First-principles data

Formula & Symmetry & System & Functional & Remark & Result \\
\hline
trigonal Al$_{3}$Ga$_{2}$InSb$_{6}$ & P3m1, no. 156 & external pressure of 3 GPa & LDA & - & average volume per atom 28.0 Å³ per atom \\
triclinic SnCdNa$_{2}$SeS$_{3}$ & P1, no. 1 & - & GGA-PBEsol & - & average electronic part of the relative permittivity 4.864; polarization-averaged long-wavelength refractive index 2.205 \\
CsCl-type PdLi & Pm$\bar{3}$m, no. 221 & - & WC & - & mean density of states in a window of roughly ±0.4 eV centred on E$_{F}$ 0.337 states/eV per atom \\
monoclinic SnSr$_{2}$O$_{2}$SeS & Cm, no. 8 & - & r2SCAN+D3(BJ)-ATM & doubtful: it includes the strain energy of another functional's geometry & mixing enthalpy with respect to C2/m Sr$_{2}$SnO$_{2}$S$_{2}$ and C2/m Sr$_{2}$SnO$_{2}$Se$_{2}$ 4.094 meV/atom \\